Simulation summary

formula & space group & functional & lowest optical-branch frequency at the BZ center (negative for an imaginary mode) [cm⁻¹] \\
\hline
Mg2CdZn3O6 & P3m1 & DFT (PBE) & 55.19 \\